Ba4Ag2O (space group #139) | r²SCAN | nearest neighbours (Ba–O): 2.66 Å | nearest neighbours (Ba–Ag): 3.36 Å
BaCaAu2In (space group #119) | r²SCAN | nearest neighbours (Au–Au): 2.81 Å | nearest neighbours (Au–In): 2.98 Å | nearest neighbours (Ca–Au): 2.98 Å | nearest neighbours (Ba–Au): 3.56 Å